MgLaSn (I4/mmm), neutral O interstitial, 30-atom cell, from the pure elements by DFT-PBEsol -> defect formation energy -4.77 eV
Ba2VN3 (Cmce), As substituting for N (site 2 of 3), 1 in 12 by DFT (LDA) (remark: doubtful: it includes the strain energy of another functional's geometry) -> ΔE_sub 1.53 eV
CaCu4Si3 (P4/mmm), Va_Cu⁰ defect, 32-atom host supercell by DFT-PBEsol -> electronic density of states near the Fermi level (within about 0.4 eV) 0.385 states/eV per atom
In2GaP2Sb (Cm) by DFT-HSE06 -> lattice parameter a 13.99 angstrom, lattice parameter b 4.198 angstrom, unit-cell parameter c 5.972 angstrom, ρ 5.044 g/cm³, average nearest-neighbor distance ⟨dNN⟩ 2.494 angstrom, cell angle beta (conventional cell) 114.9 degrees